When gaseous Mo(allyl)3⁺ (singlet, cation of: tris(allyl)molybdenum) is calculated with PBE0-D3(BJ)//ωB97X-D3(BJ) (remark: a ground state's spin is unsure), the electronic energy of the triplet relative to the singlet is 0.03 eV.
We ran r2SCAN+rVV10 with HSE06 band edges on the point defect P_W in 2H-WS2 (μ_i = μ_i(pure element) for every species) (remark: not checked against measurements) and found that its formation energy with Fermi level in mid gap is 4.93 eV and its most stable charge with Fermi level in mid gap is -1 e.
When the reaction PH3(g) → PH2* + H* (dissociative adsorption) at the two atoms of one dimer (bare Si and bare Si) on clean Si0.75Ge0.25(001)-2×1 (2.41 nm² cell) is calculated with RPBE//r2SCAN+rVV10 (remark: not checked against measurements; one random arrangement of the alloy), the adsorption energy before reaction (negative if bound) is -0.79 eV and the reaction energy (from the separated reactants to the product) is -1.70 eV.
When atomic B adlayer on Ru(10-15) (in-plane cell area 1.35 nm²) is calculated with rev-vdW-DF2, the mean formation energy per adsorbate (0.7 per nm², against BH3(g) and H2(g)) is -1.88 eV and the mean formation energy per adsorbate (3.0 per nm², against BH3(g) and H2(g)) is -1.70 eV.
We ran DD-RSH-CAM on the point defect Er_Ta in B-Ta2O5 [C2/c, No. 15] (remark: a further charge may be stable) and found that its highest stable charge is 0.00 e and its lowest stable charge is -2 e.
We ran CCSD(T)//ωB97X-D3(BJ) on the gas-phase ligand exchange Co(CH2CHCH2)(CO)3 + Zn(C2H5)2 → Co(C2H5)(CO)3 + Zn(CH2CHCH2)(C2H5) (remark: not checked against measurements; a large T1 diagnostic) and found that its reaction enthalpy at 298 K is 84.1 kJ/mol.
When the aqueous cleavage of the Si-Si bond of SiH(OSiH3)(SiH3)-SiH3 (a cluster model of silicon's native oxide) by HF (3 further explicit waters, etchant at 1 mol/L, associative path) is calculated with r2SCAN-D4/SMD//B3LYP-D4 (remark: this method missed its lab check), the Gibbs energy barrier at 25 °C (largest rise from the reactants or any minimum reached first) is 84.0 kJ/mol and the log10 of the Eyring rate per bond in s⁻¹ (25 °C, 1 mol/L of etchant) is -1.9.
When Ba on C's site in C [Fd-3m] is calculated with r²SCAN, the distance from the Ba atom to its nearest neighbour, C (charge +2) is 1.97 Å, the displacement of the Ba atom from the lattice site (charge +2) is 0.22 Å, the distance from the Ba atom to its nearest neighbour, C (charge +1) is 1.94 Å, the displacement of the Ba atom from the lattice site (charge +1) is 0.28 Å, the distance from the Ba atom to its nearest neighbour, C (charge 0) is 1.91 Å and the displacement of the Ba atom from the lattice site (charge 0) is 0.32 Å.
When an O atom (bonded to 1 In, 1 Ga and 2 Zn; 3.06 Å from the defect) at interstitial H (charge -1; as H on metal; nearest metals Zn at 1.8 Å, In at 2.0 Å, In at 2.4 Å, Ga at 2.7 Å and Ga at 2.7 Å) in a-InGaZnO4 cooled at a rate of 3 × 10¹² K/s is calculated with r²SCAN (remark: such values missed their lab check; a learned potential made the glass; usually not the lowest form at this charge), the quadrupole coupling C_Q of ¹⁷O is -2.48 MHz and the field-gradient asymmetry η is 0.75.
When Pd3In [Pm-3m, No. 221] is calculated with RPBE + Boltzmann transport with electron-phonon scattering (remark: the same calculation in r2SCAN missed its lab check on Hall coefficients for a constant mean free path), the ordinary weak-field Hall coefficient at 295 K (negative if electron-like) is -0.440 ×10⁻¹⁰ m³/C and the phonon-limited Hall mobility at 295 K is 3.6 cm²/(V s).
We ran r2SCAN+rVV10 on (2,4-dimethylpentadienyl)(ethylcyclopentadienyl)ruthenium adsorbed on bare Co(0001) (intact molecule, surface coverage 0.68 nm^-2) (remark: partly dissociated, with a bond stretched by over 18%; at best metastable, as a reacted form is lower in r2SCAN+rVV10) and found that its deformation energy of the surface is 0.41 eV, its deformation energy of the adsorbate is 6.57 eV, its interaction energy of the deformed adsorbate and surface is -9.04 eV and its nonlocal dispersion term of the adsorption energy is -1.34 eV.
We ran detailed balance with unit sticking on optB88-vdW//rev-vdW-DF2 on adsorbed CH3F on Si-terminated CoSi2(111) (remark: the same calculation in rev-vdW-DF2 missed its lab check on binding energies) and found that its log10 of the desorption rate constant in s⁻¹ (200 °C) is 11.9, its log10 of the desorption rate constant in s⁻¹ (300 °C) is 12.1 and its log10 of the desorption rate constant in s⁻¹ (400 °C) is 12.2.
We ran HSE on interstitial Cl in an Mo(110)-electroded amorphous Al2O3 stack with an areal O excess of 6.2 nm⁻² (2.2 Å from the outermost atomic plane of the electrode at interface 1, 8.9×10¹³ cm⁻²) (remark: one site in one model; includes another atom's leaving its site) and found that its number of Bader electrons that the electrode gains from the defect is -0.41 and its Bader charge of the Cl atom is -0.83 e.
When the dissociative attachment process e + CFBr → F⁻ + CBr in the gas phase is calculated with PBE0-D3(BJ)//ωB97X-D3(BJ) (remark: not checked against measurements), the thermochemical threshold energy at 0 K is 1.72 eV.
We ran r2SCAN on HSE06 geometries on the V_O–C_O pair in m-ZrO2 (charge -1, spin 1/2, on the O site with 4 Zr at a mean 2.21 Å and the O site with 3 Zr at a mean 2.09 Å, about C1 symmetry, nucleus: Zr with 5 O at 2.11 to 2.20 Å and 1 C at 2.12 Å, 4.15 Å from the atom with the most spin) (remark: hardly checked against measurements for such a metal; much of the isotropic part may be the PAW potential's error; the isotropic part is numerically unsure by about 3 MHz; the orbital term is left out, and may be large; the isotropic part lacks core polarization; in a test radical the isotropic part was over 25% off the all-electron value) and found that its isotropic ⁹¹Zr hyperfine coupling a is -10.3 MHz.
We ran HSE on the point defect Ir_Si in β-SiC and found that its zero phonon line (hole capture at charge 0) is 1.86 eV, its relaxation energy (hole capture at charge 0) is 0.29 eV, its mean phonon energy (hole capture at charge 0) is 87 meV, its lower bound on the Huang Rhys factor (hole capture at charge 0) is 3.3, its classical barrier to nonradiative capture (hole capture at charge 0) is 2.16 eV and its emission peak if radiative (hole capture at charge 0) is 1.57 eV.